{"formula": "wurtzite Al0.67Sc0.33N with As on 8.33% of the anion sites", "case": "stress-free, one quasi-random Al32Sc16N44As4 cell, uniform polarization reversal through the layered hexagonal structure", "xc": "LDA", "remark": "the same calculation in r2SCAN+rVV10 missed its lab check; real films switch at far lower fields", "ideal coercive field from the steepest point of the switching energy profile, forward [MV/cm]": 20.7, "theoretical intrinsic coercivity from the steepest slope of the polarization-reversal path, backward [MV/cm]": 21.5}
{"formula": "wurtzite-structure Al0.75Sc0.25N with 6.25% anion-site occupancy by oxygen and 2.08% charge-compensating metal-site vacancies", "case": "(0001) thin film, in-plane biaxial strain -1%, one Al35Sc12N45O3 quasirandom supercell, homogeneous ferroelectric switching along the path through the planar h-BN-like configuration", "xc": "PBEsol", "remark": "the same calculation in r2SCAN+rVV10 missed its lab check; real films switch at far lower fields", "ideal coercive field from the steepest point of the switching energy profile, forward [MV/cm]": 28.9, "theoretical intrinsic coercivity from the steepest slope of the polarization-reversal path, backward [MV/cm]": 27.7}
{"formula": "Ga and Y co-doped wurtzite AlN (8.33% and 8.33% of cation sites, respectively)", "case": "zero stress, single Al40Ga4Y4N48 SQS, homogeneous polarization switching via the nonpolar h-BN-like phase", "xc": "LDA", "remark": "the same calculation in r2SCAN+rVV10 missed its lab check; real films switch at far lower fields", "ideal coercive field from the steepest point of the switching energy profile, forward [MV/cm]": 27.5, "theoretical intrinsic coercivity from the steepest slope of the polarization-reversal path, backward [MV/cm]": 27.5}
{"formula": "polar orthorhombic HfO2 whose cation sites are 12.5% Y and 6.25% Ti, with 3.12% of the O sites vacant to compensate", "case": "unstressed, a single quasi-random Hf26Y4Ti2O62 supercell, uniform P reversal in which polar and spacer layers trade places", "xc": "r²SCAN", "remark": "the same calculation in r2SCAN+rVV10 missed its lab check; the polar phase is strongly distorted; real films switch at far lower fields", "ideal coercive field from the steepest point of the switching energy profile, forward [MV/cm]": 18.5, "theoretical intrinsic coercivity from the steepest slope of the polarization-reversal path, backward [MV/cm]": 4.7}
{"formula": "Al0.75Sc0.25N:As (wurtzite, 4.17% of anion sites substituted)", "case": "zero stress, single Al36Sc12N46As2 SQS, homogeneous polarization switching via the nonpolar h-BN-like phase", "xc": "r²SCAN", "remark": "the same calculation in r2SCAN+rVV10 missed its lab check; real films switch at far lower fields", "ideal coercive field from the steepest point of the switching energy profile, forward [MV/cm]": 24.3, "theoretical intrinsic coercivity from the steepest slope of the polarization-reversal path, backward [MV/cm]": 21.8}
{"formula": "Hf0.5Zr0.5O2:Lu (Pca2₁, 6.25% cation-site substitution, 1.56% of O sites vacant for charge balance)", "case": "Hf15Zr15Lu2O63 SQS (one configuration), (111) film strained biaxially by +2%, collective polarization reversal, anions crossing the cation planes, Pbcm-mediated", "xc": "PBEsol", "remark": "the same calculation in r2SCAN+rVV10 missed its lab check; real films switch at far lower fields", "ideal coercive field from the steepest point of the switching energy profile, forward [MV/cm]": 18.9, "theoretical intrinsic coercivity from the steepest slope of the polarization-reversal path, backward [MV/cm]": 17.7}
{"formula": "polar Pca2₁ phase of Hf0.5Zr0.5O2 with 6.25 cat.% Y and 6.25 cat.% Ta", "case": "(001) epitaxial film, biaxial strain of -2%, alloy modelled by one Hf14Zr14Y2Ta2O64 SQS, spatially uniform switching via a tetragonal structure", "xc": "r²SCAN", "remark": "the same calculation in r2SCAN+rVV10 missed its lab check; real films switch at far lower fields", "ideal coercive field from the steepest point of the switching energy profile, forward [MV/cm]": 13.6, "theoretical intrinsic coercivity from the steepest slope of the polarization-reversal path, backward [MV/cm]": 13.3}
{"formula": "polar Pca2₁ phase of HfO2 with 3.12 cat.% Sr and 6.25 cat.% Ta", "case": "unstressed, a single quasi-random Hf29Ta2SrO64 supercell, uniform P reversal in which polar and spacer layers trade places", "xc": "PBEsol", "remark": "the same calculation in r2SCAN+rVV10 missed its lab check; another path to the same state is lower; real films switch at far lower fields", "ideal coercive field from the steepest point of the switching energy profile, forward [MV/cm]": 14.5, "theoretical intrinsic coercivity from the steepest slope of the polarization-reversal path, backward [MV/cm]": 12.7}